Computed values

| compound | space group | system | theory | remark | conduction-band effective mass [m0] | lab value |
|---|---|---|---|---|---|---|
| InGaAlN3 | P3m1 | - | GGA-PBEsol | - | 0.14 | - |
| K3Cl2I | P-6m2 | at 8 GPa | r²SCAN | - | 0.45 | - |
| Zn2HfSnO6 | R3 | - | WC | - | 0.28 | - |
| MgZn4S4Se | R3m | -0.75% uniaxial deformation along [1-100] | LDA | - | 0.17 | - |
| In3Ga2AlN6 | Cm | +1% uniaxial deformation along [001] | LDA | - | 0.08 | - |
| AlBN2 | P3m1 | - | rSCAN | - | 0.93 | - |
| tetragonal ZrO2 | - | (110) in-plane biaxial strain of -3.6% | BLYP | - | 0.76 | - |
| h-BN | P63/mmc | - | rev-vdW-DF2 | - | 0.52 | - |
| MoWSSe3 | P3m1 | +3% uniaxial deformation along [0001] | rev-vdW-DF2 | doubtful | 0.61 | - |
| Pb2PTaO6 | Amm2 | - | r²SCAN | - | 0.48 | - |
| Sr2SnGeF8 | P4mm | - | r²SCAN+rVV10 | - | 0.71 | - |
| Hf3GeO8 | Cmmm | at 12 GPa | LAK | - | 0.76 | - |
| K2CuSb | Cmcm | - | r²SCAN | - | 0.43 | - |
| SrZnF4 | Cmc21 | - | r²SCAN+rVV10 | - | 0.54 | - |
| In3Ga4AlSe8 | P3m1 | +2% uniaxial deformation along [1-100] | PBE+D3(BJ) | - | 0.09 | - |
| Sn4Se5S3 | P3m1 | - | vdW-DF-C09 | - | 0.30 | - |
| SnPbSSe | - | 2D form | LDA | - | 0.16 | - |
| tetragonal BaTiO3 | P4mm | on the lattice of PbTiO3 | GLLB-SC | - | 0.79 | unstrained BaTiO3 (P4mm): electron mass 6.5 m_e |
| Li4Cl3Br | P4/mmm | - | PW91 | - | 0.43 | - |
| Al3PAs2 | Imm2 | on the lattice of Ga3PAs2 | WC | doubtful | 0.31 | - |
| BaSr2Sn3O9 | P4/mmm | on the lattice of BaSr2Ti3O9 | r²SCAN+rVV10 | - | 0.28 | - |
| HfGeSi2O8 | P3m1 | pressure: 3 GPa | GGA-PBE | - | 0.64 | - |
| Mo4Se4TeS3 | Cm | +2% uniaxial deformation along [100] | PBE+D3(BJ) | doubtful | 0.59 | - |
| ScInO3 | R3c | - | GGA-PBE | - | 0.40 | - |
| BiBr3 | P6322 | (0001) in-plane biaxial strain of -3% | GLLB-SC | doubtful: the result may have an error that comes from the set-up or the analysis | 0.64 | - |
| Mo4S7Se | P3m1 | - | GFN1-xTB (tight binding) | doubtful: it relaxed to a cell whose proportions differ from the given one's by over 8% | 0.81 | - |
| Pb3Ti2SnO9 | Pm | (001) in-plane biaxial strain of -1% | GGA-PBEsol | doubtful | 2.70 | - |
| InCl3 | - | sheet, on the lattice of InBr3 | rSCAN | - | 0.80 | - |
| Li2HfTeO6 | R3 | - | revTPSS | - | 0.81 | - |
| Li2TiO3 | C2/c | biaxially strained by -2.4% in the (001) plane, cell otherwise fixed | optB88-vdW | - | 0.99 | - |
| SnGeSe2 | - | sheet, +2% biaxial strain in its plane | revTPSS | doubtful | 0.19 | - |
| Ba2ZrPbO6 | Fm-3m | (111) in-plane biaxial strain of +1.5% | WC | - | 0.37 | - |